Calculated properties

compound & symmetry & case & theory & remark & defect formation energy [eV] \\
\hline
ordered In$_{0.75}$Ga$_{0.25}$Se & R3m & neutral selenium vacancy defect (VSe) (site 3 of 4), 32-atom supercell, referenced to the pure elements & rVV10 & - & 2.49 \\
SnSSe & C2 & neutral tin-on-selenium antisite defect (SnSe), 36-atom supercell, referenced to the pure elements & r2SCAN & doubtful: it includes the strain energy of another functional's geometry & 1.24 \\
Sc6As3SeS2 & C2/m & neutral Sc vacancy (next to 3 As and 3 S), 36-atom cell, from the pure elements & r2SCAN & - & 2.33 \\
NbPt6Sn & P4/mmm & neutral Pt vacancy (next to 4 Nb and 8 Pt), 32-atom cell, from the pure elements & BEEF-vdW & doubtful: it includes the strain energy of another functional's geometry & 1.22 \\
PdCu3 & P63/mmc & neutral N interstitial, 24-atom cell, Pd-rich & MACE-MPA-0 (machine-learned potential) & - & 1.74 \\
CaRh$_{2}$B$_{2}$ & Fddd & neutral calcium-on-rhodium antisite defect (CaRh), 30-atom supercell, referenced to the pure elements & PBEsol & - & 4.44 \\
TiMo$_{2}$Pt & P4$_{2}$/mmc & neutral titanium vacancy defect (VTi), 32-atom supercell, referenced to the pure elements & r2SCAN & - & 2.34 \\
NiPo & P63/mmc & neutral Po interstitial, 32-atom cell, Ni-rich & r2SCAN & - & 4.65 \\